We ran PBEsol on Ba2CN2Br2 (C2/m, No. 12) and found that its ΔEf is -1.6 eV/atom. We ran HSE06 on Mg3PtGa3Ge2 (P-62m, No. 189) (remark: doubtful: it includes the strain energy of another functional's geometry) and found that its ΔEf is -0.4 eV/atom. When Ru3Pd3Al2Ga4 (C2/m, No. 12) is calculated with PET-OMAD-S (machine-learned potential), the ΔEf is -0.6 eV/atom. When Co2Ru4Ge2Si (Amm2) is calculated with r2SCAN, the ΔEf is -0.1 eV/atom. We ran HSE06 on Ge2Si (Cmc21, No. 36) and found that its ΔEf is 0.0 eV/atom. We ran optB86b-vdW on TaAt4 (C2/m) (remark: doubtful: it includes the strain energy of another functional's geometry) and found that its ΔEf is -0.4 eV/atom. We ran HSE06 on Cr2Pd4AgAu (I4/mmm, No. 139) and found that its ΔEf is -0.2 eV/atom. We ran SevenNet-l3i5 (machine-learned potential) on Ba2Ag6As5 (I4/mmm, No. 139) and found that its ΔEf is -0.4 eV/atom.